{"compound": "(0001)-oriented hexagonal diamond Si surface", "system": "9.5-Å-thick slab passivated with hydrogen", "method": "PBE", "surface energy referenced to the bulk and molecular H2 [J m-2]": 0.103}
{"compound": "(11-20)-oriented SnSi3 surface", "space_group": "R3m", "system": "12.2-Å-thick slab passivated with hydrogen", "method": "MACE-MPA-0 (machine-learned potential)", "surface energy referenced to the bulk and molecular H2 [J m-2]": 0.051}
{"compound": "SiGe", "space_group": "Pmma", "system": "(100) surface, 3.9 Å film, hydrogen-capped", "method": "PBE", "remark": "doubtful: it includes the strain energy of another functional's geometry", "surface energy referenced to the bulk and molecular H2 [J m-2]": 0.181}
{"compound": "(11-20)-oriented SnSi2Ge3 surface", "space_group": "P3m1", "system": "4.1-Å-thick slab passivated with hydrogen", "method": "LDA", "remark": "doubtful: it includes the strain energy of another functional's geometry", "surface energy referenced to the bulk and molecular H2 [J m-2]": 0.069}